MEAM (force field) run on rock-salt TiN in Fm-3m, -4.5% biaxial strain in the (001) plane, other dimensions held finished: min. optical phonon freq. at Γ (imag. as negative) = 373.2 cm-1
r²SCAN run on HfZr₂MoC₂N₂ in Cm, no. 8, +2.25% equibiaxial strain in (001) finished: maximum distance from C to its first-shell neighbors = 2.522 Å, out-of-plane strain ε_⊥ for the (001) orientation = -1.697 %
AM05 run on B2AlAs3 in Imm2 finished: electron effective mass = 0.34 mₑ
PBE run on ZrTa₂TiSi₄ in Pmm2, no. 25, ε_[010] = -1.5%, uniaxial finished: near-Fermi-level density of states (DOS, window half-width ≈ 0.2 eV) = 0.522 states/eV per atom, elastic strain energy = 1.433 meV/atom, tension-positive uniaxial stress = -1.967 GPa
PET-OMat-S (machine-learned potential) run on Ge₂Bi₂Te₅ in Cm, no. 8, +1% equibiaxial strain in (100) finished: cell volume per atom = 34.7 A^3/atom
PBE run on Eu2HgBi in Fm-3m finished: cell volume per atom = 31.2 A^3/atom
PBE run on Hf₂Ni₃Si₄ in Cmce, no. 64 finished: a-axis lattice constant = 5.191 Å, unit cell dimension b = 13.68 Å, lattice parameter c = 6.879 Å, mass density = 8.774 g/cm^3, mean nearest-neighbour distance = 2.422 Å, minimum first-shell coordination distance d_min of Si = 2.294 Å
PBE+D3(BJ) run on In₃Ga₅TeSe₇ in Cm, no. 8, +0.8% equibiaxial strain in (100) finished: maximum distance from Te to its first-shell neighbors = 2.799 Å, out-of-plane strain ε_⊥ for the (100) orientation = -0.497 %
PBE run on Fe₅Ni in R3̄m, no. 166, -1.6% equibiaxial strain in (112̄0) finished: near-Fermi-level density of states (DOS, window half-width ≈ 0.2 eV) = 0.978 states/eV per atom, spin polarization around the Fermi energy = -49.62 %, maximum spin magnetic moment on a single atom = 2.803 Bohr magnetons, elastic strain energy = 2.693 meV/atom, mean biaxial stress (tension positive) = -1.890 GPa
r²SCAN run on YbSnWO₆ in P4mm, no. 99, under an applied pressure of 9 GPa (remark: doubtful) finished: near-Fermi-level density of states (DOS, window half-width ≈ 0.2 eV) = 0.654 states/eV per atom
MACE-MPA-0 (machine-learned potential) run on beta-SnSe in Cmcm, no. 63 (remark: doubtful: it includes the strain energy of another functional's geometry) finished: heat of formation = -0.43 eV per atom [experiment: formation enthalpy = -94.5 kJ/mol, or -0.49 eV/atom (β, 298 K)]
PBEsol run on Ga₂AlAs₃ in P3m1, no. 156, +1.6% equibiaxial strain in (0001) finished: elastic strain energy = 5.528 meV/atom, mean biaxial stress (tension positive) = 2.396 GPa